{"formula": "cyclo[C(CH3)N(CH3)SiH2N(CH3)](ads) → cyclo[C(CH3)N(CH3)SiHN(CH3)](ads) + H(ads) on Ni/Si-terminated NiSi(010), axes ordered b < a < c", "xc": "RPBE//rev-vdW-DF2", "remark": "not checked against measurements", "reaction energy with each species adsorbed separately [eV]": -0.20}
{"formula": "Ta(NtBu)(NEt2)3 adsorbed on fluorinated bixbyite Y2O3(111), with 3.1 bridging F per nm²", "case": "coverage 0.52 × 10¹⁴ cm⁻², molecular state", "xc": "r2SCAN+rVV10", "remark": "a bond of the surface opens", "substrate deformation energy E_def,sub [eV]": 0.51, "ΔE_def of the adsorbate [eV]": 1.42, "E_int between the deformed adsorbate and surface [eV]": -3.73, "nonlocal dispersion contribution to the adsorption energy [eV]": -1.20}
{"formula": "N_O-H complex near the a-Al2O3/a-InGaZnO4 interface", "case": "distance from interface 2 into the amorphous InGaZnO4: 0.6 Å", "xc": "HSE06", "remark": "one site in one model; the passivant doesn't stay bonded at the defect", "net spin magnetic moment in charge state +6 [μB]": 0.00}
{"formula": "reaction 2 Ni(iPr-dad)2(g) + 3 AlI3(g) → Ni2Al3(s) + 8 CH3CCH(g) + 8 HCN(g) + 15/2 H2(g) + 9 HI(g)", "case": "iPr-dad: 1,4-diisopropyl-1,4-diazabutadiene", "xc": "rev-vdW-DF2", "remark": "this method missed its lab check, putting depositions too far uphill", "reaction energy from total electronic energies [eV]": 37.88, "thermodynamic driving force as ΔG of reaction at 200 °C, each gas at 1 bar [eV]": 13.44, "thermodynamic driving force as ΔG of reaction at 300 °C, each gas at 1 bar [eV]": 9.21, "thermodynamic driving force as ΔG of reaction at 400 °C, each gas at 1 bar [eV]": 4.97}
{"formula": "hydroxylated (0001) surface of α-quartz SiO2 (geminal silanols, 9.7 OH/nm²)", "case": "ordered monolayer of the silanetriol C7H10O3Si (O-H* + R-Si(OH)3 → O-Si(OH)2R* + H2O, R = benzyl)", "xc": "rev-vdW-DF2", "remark": "not checked against measurements; the silanes aren't cross-linked; a small difference, which magnifies errors; at one density or more, includes a rearrangement of the surface", "energy change per molecule added on taking the packing density from 3.25 to 4.87 per nm² (negative if energy is released) [eV]": -0.6}
{"formula": "lone hafnium atom on a free-standing one-layer 1H-WSe2 membrane with a small pore of two neighbouring missing Se columns", "case": "at the highest point of the minimum-energy path through the sheet", "xc": "r2SCAN+rVV10", "deformation energy of the sheet [eV]": 4.21}
{"formula": "hexagonal La2O3", "sg": "P-3m1", "case": "vanadium incorporated on the lanthanum sublattice, total magnetic moment 1 μB for q = +1 and 2 μB for q = 0", "xc": "r2SCAN", "generalized coordinate change ΔQ, charge states +1/0 [amu^½ Å]": 2.37, "ΔR_max between charge states +1 and 0 [Å]": 0.14}
{"formula": "amorphous Ga-Zn oxide (Ga:Zn = 2:1)", "case": "Ga atom (with a share of the trapped electrons; neighbours O at 1.88 and 2.14 Å; H at 1.61 Å; nearest metal Zn at 2.46 Å; 1.19 Å from the defect) at an O vacancy with one H 2.2 Å away (charge -1; as H on metal; the missing O was bonded to 2 Ga and 1 Zn; the metals nearest to the vacant site are Ga at 1.2 Å, Zn at 1.9 Å, Ga at 2.4 Å, Ga at 2.7 Å and Zn at 3.1 Å)", "xc": "r2SCAN", "remark": "not checked against measurements; a learned potential made the glass; metals trap two of the electrons; without the cell's charged background, about 0.2 eV higher per unit of positive charge; with the core hole its sign may differ", "initial-state Ga 1s core-level binding energy shift relative to the Ga average in the defect-free film [eV]": 0.01, "initial-state Ga 1s core-level binding energy shift relative to the same atom in the defect-free structure [eV]": -0.33}